DFT results

PBEsol predicts that Nb4VGe3 [I4/mcm] (remark: without LO-TO splitting) has a maximum zone-center phonon frequency (no LO-TO splitting) of 331 cm⁻¹.
PBEsol gives Sr2Pd2Ag [P4/mbm] (remark: without LO-TO splitting) a maximum zone-center phonon frequency (no LO-TO splitting) of 168 cm⁻¹.
PBEsol predicts that Ca4AgCuN2 [Amm2] (remark: without LO-TO splitting) has a maximum zone-center phonon frequency (no LO-TO splitting) of 459 cm⁻¹.
r2SCAN gives Fe3CrNb2 [No. 194] (remark: doubtful; without LO-TO splitting) a maximum zone-center phonon frequency (no LO-TO splitting) of 373 cm⁻¹.
MACE-MPA-0 (machine-learned potential) gives BiMgBaH [No. 129] (remark: without LO-TO splitting) a maximum zone-center phonon frequency (no LO-TO splitting) of 731 cm⁻¹.
PBEsol predicts that CdRb2F4 [No. 139] (remark: without LO-TO splitting) has a maximum zone-center phonon frequency (no LO-TO splitting) of 409 cm⁻¹.
PET-OMat-S (machine-learned potential) predicts that Al5Co4Rh [No. 123] (remark: without LO-TO splitting) has a maximum zone-center phonon frequency (no LO-TO splitting) of 393 cm⁻¹.
PBEsol predicts that Ga5N2P3 [No. 44] (remark: without LO-TO splitting) has a maximum zone-center phonon frequency (no LO-TO splitting) of 567 cm⁻¹.
PBEsol gives Ti2TaFe [P4/mmm] (remark: without LO-TO splitting) a maximum zone-center phonon frequency (no LO-TO splitting) of 304 cm⁻¹.
PBEsol predicts that Ir4RhAl5 [P4/mmm] (remark: without LO-TO splitting) has a maximum zone-center phonon frequency (no LO-TO splitting) of 440 cm⁻¹.
PET-OMat-S (machine-learned potential) predicts that NiNbTa [No. 69] (remark: without LO-TO splitting) has a maximum zone-center phonon frequency (no LO-TO splitting) of 320 cm⁻¹.
PBEsol predicts that Zn2BeSeTe2 [No. 156] (remark: without LO-TO splitting) has a maximum zone-center phonon frequency (no LO-TO splitting) of 510 cm⁻¹.
PBEsol gives Cu2CaSrP2 [No. 164] (remark: without LO-TO splitting) a maximum zone-center phonon frequency (no LO-TO splitting) of 293 cm⁻¹.
SevenNet-l3i5 (machine-learned potential) predicts that Hg2MgSe3 [No. 44] (remark: without LO-TO splitting) has a maximum zone-center phonon frequency (no LO-TO splitting) of 257 cm⁻¹.
PET-OMat-S+D3(BJ) (machine-learned potential) predicts that FeBaO6I [No. 149] (remark: not the ground state; without LO-TO splitting) has a maximum zone-center phonon frequency (no LO-TO splitting) of 663 cm⁻¹.
PBEsol predicts that Cs2SnCl3Br [I4mm] (remark: without LO-TO splitting) has a maximum zone-center phonon frequency (no LO-TO splitting) of 170 cm⁻¹.
EAM (force field) gives MgZrAg [P4/nmm] (remark: doubtful: it relaxed to a cell whose proportions differ from the given one's by over 8%; without LO-TO splitting) a maximum zone-center phonon frequency (no LO-TO splitting) of 255 cm⁻¹.
PET-MAD-S 1.6 (machine-learned potential) gives PbSr4S5 [No. 139] (remark: without LO-TO splitting) a maximum zone-center phonon frequency (no LO-TO splitting) of 264 cm⁻¹.
PBEsol gives Al3Zn2 [No. 164] (remark: without LO-TO splitting) a maximum zone-center phonon frequency (no LO-TO splitting) of 273 cm⁻¹.
PBEsol predicts that InRh3Mg2 [No. 123] (remark: without LO-TO splitting) has a maximum zone-center phonon frequency (no LO-TO splitting) of 323 cm⁻¹.
PET-OMAD-S (machine-learned potential) predicts that Ag2Zn8Ga [C2/m] (remark: without LO-TO splitting) has a maximum zone-center phonon frequency (no LO-TO splitting) of 190 cm⁻¹.
PBEsol gives Cr2MoNbC2 [No. 99] (remark: without LO-TO splitting) a maximum zone-center phonon frequency (no LO-TO splitting) of 697 cm⁻¹.
PET-OMat-S (machine-learned potential) gives Au3Ni4 [No. 139] (remark: without LO-TO splitting) a maximum zone-center phonon frequency (no LO-TO splitting) of 238 cm⁻¹.
MACE-MPA-0 (machine-learned potential) gives Co4Fe3 [No. 139] (remark: without LO-TO splitting) a maximum zone-center phonon frequency (no LO-TO splitting) of 258 cm⁻¹.
SevenNet-l3i5+D3(BJ) (machine-learned potential) predicts that YSr2SbO6 [No. 148] (remark: without LO-TO splitting) has a maximum zone-center phonon frequency (no LO-TO splitting) of 737 cm⁻¹.
PET-OMat-S (machine-learned potential) gives Sn2Au3Ge2 [No. 12] (remark: without LO-TO splitting) a maximum zone-center phonon frequency (no LO-TO splitting) of 198 cm⁻¹.
MACE-MPA-0 (machine-learned potential) gives PdRhAs [No. 189] (remark: without LO-TO splitting) a maximum zone-center phonon frequency (no LO-TO splitting) of 238 cm⁻¹.
PBEsol predicts that Nb2Li2Se3S [No. 156] (remark: without LO-TO splitting) has a maximum zone-center phonon frequency (no LO-TO splitting) of 418 cm⁻¹.
PBEsol gives Zr2TaFe [P4mm] (remark: without LO-TO splitting) a maximum zone-center phonon frequency (no LO-TO splitting) of 210 cm⁻¹.
PBEsol predicts that GaLa2Te [No. 166] (remark: without LO-TO splitting) has a maximum zone-center phonon frequency (no LO-TO splitting) of 159 cm⁻¹.
PBEsol gives ZnZrHfMg [No. 99] (remark: without LO-TO splitting) a maximum zone-center phonon frequency (no LO-TO splitting) of 235 cm⁻¹.
SevenNet-l3i5+D3(BJ) (machine-learned potential) predicts that BeMgSe2 [No. 122] (remark: without LO-TO splitting) has a maximum zone-center phonon frequency (no LO-TO splitting) of 524 cm⁻¹.